Computed values

HSE06 hybrid DFT run on TiV4Pt5 (110) (space group P4/mmm, tetragonal), 3.8 Å slab finished: density of states within about 0.2 eV of the Fermi level = 0.698 states/eV per atom